Simulation summary

Crystal & Space group & Case & Method & Remark & Result \\
\hline
Ti2FeIn & - & (110) film, about 8 Å thick (on the ordered crystal's own axes), with Ga for the outermost In & DFT-r2SCAN & - & density of states within about 0.2 eV of the Fermi energy 0.929 states/eV per atom \\
triclinic Sr$_{4}$Hf$_{3}$TiO$_{12}$ & P-1 & point defect V$_\text{Sr}^{0}$ (8-fold site), 40-atom cell, chemical potentials of the pure elements & DFT-PBEsol & doubtful & formation energy E$_{f}$ 8.90 eV \\